Computed values

## MgTaRuIr (F-43m), (110) surface, 15.4 Å film
DFT (LDA) results
remark: doubtful: it includes the strain energy of another functional's geometry
surface energy: 2.95 J/m²

## Bi$_4$SeTe$_5$ (C2/m), (010)-oriented surface, 8.7 Å slab
DFT-r2SCAN results
remark: doubtful: it includes the strain energy of another functional's geometry
surface energy: 0.26 J/m²

## In$_2$GaP$_2$As (P$\bar{3}$m1), (10$\bar{1}$0)-oriented surface, 9.9 Å slab
PET-OMat-S (machine-learned potential) results
surface energy: 0.10 J/m²

## Ta5W3 (P4/mmm), (110) surface, 9.1 Å film
EAM (force field) results
surface energy: 2.13 J/m²

## Ag$_2$Cu$_3$ (R$\bar{3}$m), (10$\bar{1}$1)-oriented surface, 9.4 Å slab
SCAN+rVV10 results
remark: doubtful: it includes the strain energy of another functional's geometry
surface energy: 1.35 J/m²

## LaRhBN (P4/nmm), (001)-oriented surface, 7.5 Å slab
MS0 results
remark: doubtful: it includes the strain energy of another functional's geometry
surface energy: 0.94 J/m²

## K$_3$VO$_4$ (potassium orthovanadate) (I$\bar{4}$2m), (100)-oriented surface, 11.1 Å slab
DFT-HSE06 results
surface energy: 0.29 J/m²

## FeSi$_2$ (iron disilicide) (Fm$\bar{3}$m), (110)-oriented surface, 5.7 Å slab
TM results
surface energy: 1.93 J/m²

## NiPt (I41/amd), (001) surface, 5.7 Å film
DFT (LDA) results
surface energy: 2.60 J/m²

## Ta$_3$Al$_2$ (P4/mbm), (100)-oriented surface, 10.4 Å slab
EAM (force field) results
surface energy: 1.11 J/m²

## Fe4Co4PtNi (Amm2), (010) surface, 7.2 Å film
DFT-PBEsol results
surface energy: 2.75 J/m²

## V$_4$WRu (Cmmm), (100)-oriented surface, 8.4 Å slab
DFT-PBEsol results
surface energy: 3.15 J/m²

## Pd2Ag7 (P-31m), (0001) surface, 13.9 Å film
PET-OMat-S (machine-learned potential) results
surface energy: 0.75 J/m²

## MgY$_2$Cu$_2$ (P4/mbm), (100)-oriented surface, 3.8 Å slab
DFT-PBEsol results
surface energy: 1.32 J/m²

## zinc-blende CdSe (F-43m), (110) surface, 10.8 Å film
DFT-PBEsol results
surface energy: 0.35 J/m²

## RbKCd2As2 (P-3m1), (11-20) surface, 6.8 Å film
DFT-r2SCAN results
surface energy: 0.50 J/m²